DFT results

With HSE06 on r2SCAN geometries, we obtain for (101̄0) cleavage through a layer of substitutional Te on N sites in AlN (space group P6₃mc, No. 186) (wurtzite, 1.62 Te atoms/nm² (1 per 4 primitive surface cells), charge-neutral supercell, cleaved across an interlayer spacing of 1.79 Å, both faces terminated by Al and N) (remark: not checked against measurements; may depend on the slab's thickness) a segregation energy per Te atom from the bulk to the relaxed fracture surface (negative for an embrittler) of -7.79 eV, a relative change in relaxed work of separation with respect to the pure crystal of -43.2 % and a relaxed cleavage energy (sum over both faces) of 2.65 J/m^2.